DFT results

[DFT-HSE06] BaPb2N2 (P-3m1), in the BaCd2N2 lattice: mean distance to the closest neighbouring atom = 2.486 Å, mean Pb-site bond distance (CN = 4) = 2.615 Å
[DFT-PBEsol] Sn7SSe5Te (R3m), on the lattice of Ge7SSe5Te: mean distance to the closest neighbouring atom = 2.791 Å, first-shell ⟨d⟩ at the Sn site = 2.799 Å
[DFT-PBEsol] Y2SbSe (R-3m), on the lattice of Sc2SbSe: mean distance to the closest neighbouring atom = 2.770 Å, mean Y-site bond distance (CN = 6) = 2.801 Å
[DFT-r2SCAN] Ti4CN2 (I4/mmm), in the Hf4CN2 lattice: mean distance to the closest neighbouring atom = 2.191 Å, first-shell ⟨d⟩ at the Ti site = 2.261 Å
[DFT-r2SCAN] CdSn4Se4Te (Imm2), in the CdZn4Se4Te lattice: mean distance to the closest neighbouring atom = 2.492 Å, mean Sn-site bond distance (CN = 4) = 2.551 Å
[DFT-r2SCAN] Na2HfAs2 (P-3m1), in the Na2ThAs2 lattice: mean distance to the closest neighbouring atom = 2.913 Å, mean Hf-site bond distance (CN = 6) = 2.911 Å
[r2SCAN+D3(BJ)] AlAsSiS (P3m1), in the AlPSiS lattice: mean distance to the closest neighbouring atom = 2.310 Å, mean As-site bond distance (CN = 3) = 2.336 Å
[DFT-r2SCAN] ZnLi3 (Pm-3m), in the ZnAg3 lattice: mean distance to the closest neighbouring atom = 2.857 Å, mean Li-site bond distance (CN = 12) = 2.857 Å
[DFT-r2SCAN] Mo2Ru3Ni (P3m1), sheared by +2.25% between the [11-20] and [1-100] axes: mean distance to the closest neighbouring atom = 2.623 Å, minimum distance from Ru to its nearest neighbors = 2.566 Å, longest Ru bond length in the first coordination shell = 2.747 Å
[HSE06+D3] BaSeSO6 (R3), +1.6% biaxial strain in the (0001) plane, other dimensions held: mean distance to the closest neighbouring atom = 1.659 Å, minimum distance from S to its nearest neighbors = 1.437 Å, longest S bond length in the first coordination shell = 1.437 Å
[DFT-r2SCAN] ordered Sn0.375Ge0.625 (Cm), +3% biaxial strain parallel to (001), zero out-of-plane strain: mean distance to the closest neighbouring atom = 2.583 Å, minimum distance from Ge to its nearest neighbors = 2.528 Å, longest Ge bond length in the first coordination shell = 2.783 Å
[DFT-r2SCAN] CdPb2S3 (Immm), +1.6% biaxial strain in the (001) plane, other dimensions held: mean distance to the closest neighbouring atom = 2.825 Å, minimum distance from S to its nearest neighbors = 2.750 Å, longest S bond length in the first coordination shell = 3.085 Å